First-principles data

## V_O+NH defect near the interface of monoclinic-phase HfO2(001) on amorphous SiO2, d = 0.7 Å from interface 1 into m-HfO2
HSE results
remark: one site in one model; the passivant doesn't stay bonded at the defect; the defect moves or rebonds away from this site; includes a wider rearrangement of the stack; this method missed its lab check
defect level (+5/+4) measured from the valence band edge of monoclinic HfO2: 0.73 eV